amorphous phase of In-Ga-Zn-O with 2:1:2 cation stoichiometry, Zn atom (bonded to 4 O; 3.61 Å from the defect) at interstitial H (charge -1; as H on metal; nearest metals Ga at 1.6 Å, Ga at 1.9 Å, Zn at 3.1 Å, In at 3.1 Å and Ga at 3.4 Å); r²SCAN (remark: such values missed their lab check; a learned potential made the glass; usually not the lowest form at this charge; includes a lasting rearrangement of the glass); QCC C_Q for Zn-67 16.9 MHz; quadrupole asymmetry parameter η 0.55
a-Ga-Zn-O (cation ratio Ga:Zn = 1:2), Zn atom (bonded to 4 O at 1.90 to 2.08 Å), pristine, quenched model 7; LAK on r²SCAN geometries (remark: such values missed their lab check; a learned potential made the glass; the sign means little, as η is near 1); QCC C_Q for Zn-67 -15.8 MHz
amorphous phase of In-Ga-Zn-O with 2:1:3 cation stoichiometry, Zn atom (bonded to 5 O; 3.27 Å from the defect) at an O vacancy holding one H (charge -1; as H on metal; the missing O was bonded to 2 In and 1 Ga; nearest metals Ga at 2.0 Å, In at 2.4 Å, In at 2.4 Å, Zn at 3.1 Å and Ga at 3.1 Å); r²SCAN (remark: such values missed their lab check; a learned potential made the glass; it may ionize in a larger cell; metals trap two of the electrons, and in HSE06 such forms are almost never as stable as charge +1; includes a lasting rearrangement of the glass); QCC C_Q for Zn-67 19.7 MHz; quadrupole asymmetry parameter η 0.50
a-In-Zn-O (cation ratio In:Zn = 1:3), Zn atom (bonded to 4 O; 3.34 Å from the defect) at interstitial H (charge -1; as a hydroxyl; nearest metals Zn at 2.3 Å, Zn at 2.5 Å, Zn at 2.7 Å, In at 2.7 Å and In at 2.7 Å); HSE06 on r²SCAN geometries (remark: such values missed their lab check; a learned potential made the glass; it may ionize in a larger cell; metals trap two of the electrons, and in HSE06 such forms are almost never as stable as charge +1); QCC C_Q for Zn-67 -25.2 MHz
amorphous InGaZnO4, Zn atom (bonded to 4 O; 3.66 Å from the defect) at an O vacancy with one H 4.0 Å away (charge -1; as H on metal; the missing O was bonded to 1 In, 1 Ga and 1 Zn; the metals nearest to the vacant site are Ga at 1.4 Å, In at 1.7 Å, Zn at 2.2 Å, Zn at 3.3 Å and In at 3.5 Å); r²SCAN (remark: such values missed their lab check; a learned potential made the glass; metals trap two of the electrons, and in HSE06 such forms are almost never as stable as charge +1); QCC C_Q for Zn-67 -22.9 MHz; quadrupole asymmetry parameter η 0.85
amorphous In-Zn oxide (In:Zn = 1:2), Zn atom (bonded to 4 O; 2.74 Å from the defect) at an O vacancy holding two H (charge +2; as one H on metal and a hydroxyl; the missing O was bonded to 2 In and 2 Zn; nearest metals In at 2.1 Å, Zn at 2.1 Å, Zn at 2.4 Å, In at 2.8 Å and Zn at 3.0 Å); r²SCAN (remark: such values missed their lab check; a learned potential made the glass); QCC C_Q for Zn-67 -19.0 MHz; quadrupole asymmetry parameter η 0.59
a-Ga-Zn-O (cation ratio Ga:Zn = 1:1), Zn atom (bonded to 4 O at 1.93 to 2.14 Å), pristine, quenched model 7; r²SCAN with semicore states (remark: such values missed their lab check; a learned potential made the glass); QCC C_Q for Zn-67 29.6 MHz
amorphous phase of In-Ga-Zn-O with 5:1:6 cation stoichiometry, Zn atom (bonded to 5 O at 2.01 to 2.38 Å), pristine, quenched model 6; LAK on r²SCAN geometries (remark: such values missed their lab check; a learned potential made the glass; the sign means little, as η is near 1); QCC C_Q for Zn-67 -23.1 MHz
a-In-Zn-O (cation ratio In:Zn = 5:1), Zn atom (bonded to 4 O at 1.85 to 2.00 Å), pristine, quenched model 4; LAK on r²SCAN geometries (remark: such values missed their lab check; a learned potential made the glass); QCC C_Q for Zn-67 24.7 MHz
amorphous In-Ga-Zn oxide (In:Ga:Zn = 1:4:1), Zn atom (bonded to 4 O at 1.90 to 2.00 Å), defect-free, quenched sample 6; LAK on r²SCAN geometries (remark: such values missed their lab check; a learned potential made the glass); QCC C_Q for Zn-67 -13.4 MHz
a-Ga-Zn-O (cation ratio Ga:Zn = 1:5), Zn atom (bonded to 4 O at 1.95 to 2.00 Å), pristine, quenched model 3; LAK on r²SCAN geometries (remark: such values missed their lab check; a learned potential made the glass); QCC C_Q for Zn-67 -19.0 MHz
amorphous phase of In-Ga-Zn-O with 1:3:2 cation stoichiometry, Zn atom (bonded to 5 O; 3.56 Å from the defect) at an O vacancy (charge 0; the missing O was bonded to 1 In, 2 Ga and 1 Zn; nearest metals In at 1.6 Å, Ga at 2.0 Å, Zn at 2.1 Å, Ga at 2.2 Å and Zn at 3.6 Å); HSE06 on r²SCAN geometries (remark: such values missed their lab check; a learned potential made the glass); QCC C_Q for Zn-67 -18.4 MHz